Sr3Al10Si2 (I4/mmm), (001) surface plane | r²SCAN | vacuum work function: 2.46 eV
Ni5OF8 (P-1) | r²SCANh | largest site-resolved magnetic moment: 1.75 μB | magnetisation μ0M: 0.00 T | energy gain of the FM state over the most stable alternative spin configuration: -17 meV per magnetic atom
Y2Bi4O8Te (P4/mmm), neutral bismuth vacancy, Bi-rich limit | r²SCAN+rVV10 | ΔEf: 3.29 eV
BaZnSe2 (I-42d) | r²SCAN | ρ: 5.31 g cm⁻³ | E_coh per atom: 3.66 eV/atom
Co4SnS8 (F-43m) | r²SCAN | atomic volume: 17.8 Å^3/atom
Ba2Pt2Al (Immm) | r²SCAN | G-modulus: 19 GPa | elastic modulus (E): 51 GPa
GaAl2N3 (Cc) | r²SCAN | net magnetic moment μ: 0.00 Bohr magnetons per atom
LiMg6InTe8 (Imm2) | r²SCAN+rVV10 | net magnetic moment μ: 0.00 Bohr magnetons per atom